Calculated properties

SbBr4 (P-43m), (110)-oriented surface
functional: r2SCAN+rVV10
E_vac − EF: 6.1 eV

Pd4S (tetrapalladium sulfide) (P-421c), (110)-oriented surface
functional: r²SCAN
E_vac − EF: 4.9 eV

intermetallic Li2PtAl (F-43m)
functional: r²SCAN
phonon-limited resistivity at room temperature along the most conductive direction (r2SCAN): 7.23 μΩ·cm
ratio of the largest to the smallest principal resistivity calculated with r2SCAN: 1.00
r2SCAN electron-phonon resistivity at 77 K in the Ziman approximation: 1.03 μΩ·cm
temperature coefficient of resistivity (TCR) due to electron-phonon scattering at room temperature: 0.390 % per K
Drude relaxation time at room temperature (r2SCAN): 11.8 fs
plasma energy ħω_p (r2SCAN): 7.56 eV

ScAgSn (F-43m), (110) surface
functional: r²SCAN
E_vac − EF: 4.1 eV

intermetallic YHf2Cu2 (I4/mmm)
functional: r²SCAN
G-modulus: 45 GPa
Young's modulus: 117 GPa

Na3VMn6Ga2As8 (P-3m1), double counting: fixed, bands: r2scan, kelvin: 600
functional: r2SCAN+DMFT at 600 K with a fixed double counting
relative change in ρ at one-tenth of the assumed scattering rate: 6 %
paramagnetic PF (DMFT, 600 K): 0.4 μW/(cm K²)
paramagnetic DMFT electronic thermal conductivity at 600 K: 2.1 W/m-K

Zn2AsN3 (Imm2), temperature: 300
functional: Boltzmann equation in r2SCAN
κl,avg at room temperature (r²SCAN): 41.5 W/m-K
lattice thermal conductivity along the least conductive direction at room temperature (BTE, r2SCAN): 37.56 W/m-K
r2SCAN Boltzmann-transport lattice thermal conductivity anisotropy (highest/lowest direction) at room temperature: 1.22
mean ratio of phonon line width to phonon frequency at room temperature (DFT-BTE, r2SCAN): 0.81 %
off-diagonal share of the lattice thermal conductivity at room temperature from r2SCAN Boltzmann transport: 0.49 %

zinc gallium oxide Zn2Ga2O5 (Cmcm)
functional: HSE
theoretical Eg^dir: 2.91 eV
crystal density: 5.36 g/cm3
decomposition energy ΔEd (compound minus competing phases): 85 meV per atom

BaCu2GeTe4 (Ama2)
functional: r2SCAN+rVV10
magnetization M: 0.0 μB/atom

nickel tantalum oxide Ni4Ta2O9 (P-3c1), temperature: 300
functional: Boltzmann equation in r2SCAN
remark: without scattering by spins
κl,avg at room temperature (r²SCAN): 8.1 W/m-K
lattice thermal conductivity along the least conductive direction at room temperature (BTE, r2SCAN): 8.02 W/m-K
r2SCAN Boltzmann-transport lattice thermal conductivity anisotropy (highest/lowest direction) at room temperature: 1.01

InBr (indium(I) bromide) (Cmcm)
functional: r²SCAN
crystal density: 4.97 g/cm3
decomposition energy ΔEd (compound minus competing phases): -25 meV per atom
cohesive energy per atom: 2.63 eV per atom
measured: density = 4.96 g/cm³ (orthorhombic, 298 K)

(SF3)(BF4) (trifluorosulfonium tetrafluoroborate) (Pnma), (101)-oriented surface
functional: r2SCAN+rVV10
ionization potential: 8.9 eV

cassiterite (tin dioxide)
functional: DD-RSH-CAM with spin-orbit coupling
theoretical Eg: 4.1 eV
measured: band gap = 3.7 eV (rutile, 0 K)

intermetallic ScHfAu4 (C2/m)
functional: GGA-PBEsol
E_f: -0.8 eV per atom

rubidium potassium palladium phosphide RbKPdP2 (Cmcm)
functional: r2SCAN+rVV10
K0: 29 GPa

MgAl2SiAs4 (I-4)
functional: r²SCAN
magnetization M: 0.0 μB/atom

LaGeSbO6 (P312)
functional: HSE
magnetization M: 0.0 μB/atom

intermetallic Hf3Bi (I-4)
functional: r²SCAN
E_f: -0.2 eV per atom

intermetallic YCu2Zn (P63/mmc)
functional: r²SCAN
magnetization M: 0.0 μB/atom

BONH2 (P1)
functional: r²SCAN
atomic volume: 8 Å³ per atom

thallium magnesium telluride Tl4MgTe7 (P-421m)
functional: r2SCAN+rVV10
theoretical Eg: 0.0 eV

tantalum selenide Ta5Se8 (R3m)
functional: r2SCAN+rVV10
magnetization M: 0.0 μB/atom

CsKI2 (R-3m)
functional: r2SCAN+rVV10
crystal density: 3.58 g/cm3
decomposition energy ΔEd (compound minus competing phases): 28 meV per atom
cohesive energy per atom: 2.87 eV per atom

indium gallium selenide In3GaSe3 (Pnnm)
functional: r²SCAN
atomic volume: 27 Å³ per atom

AlTeI (Pbca)
functional: r²SCAN
band strength A of the most intense infrared absorption: 222 km/mol per formula unit
ΣI_IR/V (all modes): 5.80 km/mol per Å³
strength of the most intense infrared absorption line normalised to the summed strength of all lines: 33 %
highest Γ-point phonon frequency without LO–TO splitting: 377 1/cm

sodium aluminum chromium oxide NaAlCr4O8 (F-43m), (110)-oriented surface
functional: r2SCAN+U
γ_surf: 1.5 J/m²

Na4Li2GeSbS2 (P1)
functional: vdW-DF3-opt2
atomic volume: 23 Å³ per atom

yttrium nickel zirconium oxide Y4Ni3ZrO14 (R-3m)
functional: r2SCAN+U
K0: 202 GPa

AuInSiTe4 (P222)
functional: Boltzmann equation in r2SCAN
off-diagonal share of the lattice thermal conductivity at room temperature from r2SCAN Boltzmann transport: 7.55 %
r2SCAN Boltzmann-transport lattice thermal conductivity anisotropy (highest/lowest direction) at room temperature: 1.37
lattice thermal conductivity along the least conductive direction at room temperature (BTE, r2SCAN): 0.74 W/m-K
mean ratio of phonon line width to phonon frequency at room temperature (DFT-BTE, r2SCAN): 4.17 %
average lattice thermal conductivity at room temperature from the Boltzmann transport equation with r2SCAN: 0.89 W/m-K

LiNb3SbBr3Cl4 (P3m1)
functional: r2SCAN+rVV10
K0: 25 GPa

BiCu2BS4 (P3121)
functional: r²SCAN
magnetization M: 0.0 μB/atom

lanthanum aluminum silicide LaAl2Si2 (P-3m1)
functional: GGA-PBEsol
crystal density: 3.89 g/cm3
decomposition energy ΔEd (compound minus competing phases): 16 meV per atom
N(EF): 0.38 per eV per atom